Simulation summary

ordered Na0.5Li0.5BeP(11-20) surface (P-3m1), 5.5 Å thick film by r2SCAN meta-GGA -> electron affinity 3.13 eV
Sc5YS6(010) surface (C2/m), 5.5 Å thick film by DFT (PBEsol) -> work function φ 3.00 eV
Ni4ScAs2(001) surface (P42/mnm), 5.6 Å thick film by PET-MAD-S 1.6 (machine-learned potential) -> surface energy γ 1.76 J m-2
Mg2SrO3(100) surface (Immm), 10.0 Å thick film by r2SCAN meta-GGA -> ionization potential (IP) 4.65 eV
HfTiV2N4 (R3m), (11-20) surface, 4.5 Å film by HSE06 hybrid DFT (remark: doubtful: it includes the strain energy of another functional's geometry) -> surface energy γ 2.42 J m-2
HfNi2As2 (P-3m1), (11-20) surface, 5.9 Å film by HSE06 hybrid DFT -> DOS near EF (about ±0.2 eV) 0.304 states/eV per atom
Nb2Zr3Ge3 (P63/mcm), neutral vacancy on the Ge sublattice (V_Ge), 32-atom cell, chemical potentials of the pure elements by DFT (PBEsol) -> energy of formation 4.01 eV
PdPtBa4Br2 (P2/m), neutral native Br interstitial (Br_i), supercell size: 32 atoms by r2SCAN+SOC -> DOS near EF (about ±0.4 eV) 0.495 states/eV per atom
Sn2OFBr (Cmme) by HISS -> electron effective mass m* 0.34 m_e
Zn2GeO4 (R-3), Bi substituting for Ge, 1 in 6 by HSE06 hybrid DFT -> computed highest occupied to lowest unoccupied eigenvalue gap 1.303 eV, total magnetic moment per cell 1 Bohr magnetons, max. atomic spin moment ms 0.311 Bohr magnetons
RhSrKH6(110) surface (F-43m), 8.1 Å thick film by HISS -> computed E_gap 4.76 eV
AuLa2Ge (P4/mmm), Cu substituting for Au (Cu_Au), substituted fraction x = 1/8 by r2SCAN meta-GGA -> DOS near EF (about ±0.4 eV) 0.751 states/eV per atom